According to HSE06, a missing N atom complexed with a Be dopant on a B site in hexagonal boron nitride (at the measured lattice, charge +1, spin 1/2, about Cs symmetry, nucleus: B with 3 N at 1.40 to 1.48 Å, 2.57 Å from the atom with the most spin, mean of 2 alike) (remark: this charge is never the stable one; in a test radical the isotropic part was over 25% off the all-electron value) has an A(¹¹B) principal value (smallest in magnitude) of 6.17 MHz, a middle ¹¹B hyperfine tensor eigenvalue (ordered by magnitude) of 6.53 MHz, a ¹¹B hyperfine tensor eigenvalue of largest magnitude of 9.36 MHz and a core polarisation term of the ¹¹B isotropic HFCC of -0.06 MHz.

At the PBE0-D3(BJ) on r2SCAN+rVV10 geometries level, the reaction Si-H + HBr → Si-Br + H2 of one molecule with one Si-H bond in hydrogenated amorphous silicon (a-Si:H) containing 10% hydrogen (H<sub>12</sub>Si<sub>108</sub> supercell) (at one 1.5 Å bond picked as typical, with the attacked Si bonded to H at 1.50, Si at 2.33, Si at 2.35 and Si at 2.48 Å, and the leaving H to 1 Si) (remark: not checked against measurements; a learned potential made the glass; some cells of the glass have a lower form) shows a reactant complex energy with respect to the isolated molecule and the empty glass of 0.84 eV.